At the RPBE on r2SCAN geometries level, V on Al's site in CuAl2 [I4/mcm] shows a local magnetic moment on V of 2.03 Bohr magnetons.

At the r²SCAN level, a pair of substitutional vanadium (replacing copper) and interstitial nitrogen atoms in cubic Cu [No. 225] (108-site supercell, pair separation 4.08 Å, 1 common host neighbor, N coordinated by 6 Cu) shows a local magnetic moment on V of 2.02 Bohr magnetons and a local magnetic moment on N of 0.00 Bohr magnetons.